DFT results

Compound; Symmetry; Theory; Bulk modulus B0 [GPa]
trigonal Mg3 Mo6 O16 Rb2; P-3m1; r2SCAN meta-GGA; 114